Simulation summary

Formula & Symmetry & Case & Theory & Result \\
\hline
Ru & - & (111) slab, roughly 11 Å in thickness, outermost Ru sites occupied by Ir & DFT (PBEsol) & work function 5.4 eV \\
In$_{4}$Te$_{2}$SeS & Pm, #6 & two-dimensional crystal, 2-layer stack & HSE06@PBE & theoretical band gap 1.3 eV \\
Mn$_{3}$Ir(0001) slab & P6$_{3}$/mmc, #194 & 6.0 Å slab & MACE-MPA-0 (machine-learned potential) & surface energy 2.3 J/m2 \\
ordered In$_{0.5}$Al$_{1.5}$O$_{3}$ & R3, #146 & zirconium substitutional on aluminum (site 1 of 3), 1 out of 12 & DFT (PBEsol) & substitution energy 1.6 eV \\